First-principles data

[r2SCAN meta-GGA] AlRu2Ge in No. 225: wavelength (dip in reflectance) = 720 nm, reflectance (dip in reflectance) = 19 %
[r²SCAN+U+rVV10] MnTlCl4 in No. 66: electron density of states mass = 5.7 m_e, effective density of conduction states at 300 K = 3.5e+20 per cm³, distance to the next conduction band of its spin = 0.04 eV, hole mass = 2.1 m_e, hole density of states mass = 4.8 m_e, effective density of valence states at 300 K = 2.6e+20 per cm³
[r²SCAN+rVV10] MnYBaTe4 in No. 11: field gradient Vzz (Ba) = 4.30 ×10²¹ V/m², field gradient's asymmetry (Ba) = 0.16, quadrupole coupling size (Ba) = 24.5 MHz, highest NQR line (Ba) = 12.3 MHz, field gradient Vzz (Y) = 4.37 ×10²¹ V/m², field gradient's asymmetry (Y) = 0.76
[r2SCAN meta-GGA] Au4Sr3Ba3 in No. 38: elastic constant (C44) = 10.1 GPa, elastic constant (C55) = 15.6 GPa, elastic constant (C66) = 14.4 GPa
[r²SCAN+rVV10] CaK8Se6 in No. 121: mean Bader basin volume (K) = 21.0 Å³, mean Bader basin volume (Ca) = 16.9 Å³, mean Bader basin volume (Se) = 43.7 Å³
[r2SCAN meta-GGA] Sc4Nb2In3N3 in C2/c: electrons per atom (filled shells, Sc 3d) = 1.7, band centre from the Fermi level (filled shells, Sc 3d) = -2.65 eV, electrons per atom (filled shells, Nb 4d) = 3.9, band centre from the Fermi level (filled shells, Nb 4d) = -2.73 eV, electrons per atom (filled shells, In 5s) = 1.2, band centre from the Fermi level (filled shells, In 5s) = -5.58 eV
[r²SCAN+U+rVV10] Cs3MnCl7 in P4/mbm: calculated band gap = 0.96 eV
[r2SCAN meta-GGA] Sc7Pd3 in P63mc: site moments (Pd) = 0.03 μB